1. free-standing rock-salt (Fm-3m) AlN(110) slab with 10 cation layers, 2×2 cell, with 5 H2O taken up on each face per 46 Å² cell: one-shot HSE06 on r2SCAN+rVV10 orbitals and geometries (remark: not checked against measurements) total energy minus the energies of bulk wurtzite (B4, P63mc) and isolated H₂O at 0 K -31.1 meV per cation, parent-phase energy above bulk wurtzite (P63mc) 314.4 meV per cation
2. unsupported thin film of zincblende ZnO (F-43m) cut parallel to (110), 10 cation layers thick, indexed on a 4.5 × 4.5 × 4.5 Å cell, 2×2 cell, with 3 H2O taken up on each face per 58 Å² cell: LDA on r2SCAN+rVV10 geometries (remark: not checked against measurements) total energy minus the energies of bulk wurtzite (B4, P63mc) and isolated H₂O at 0 K 1.4 meV per cation, parent-phase energy above bulk wurtzite (P63mc) 13.2 meV per cation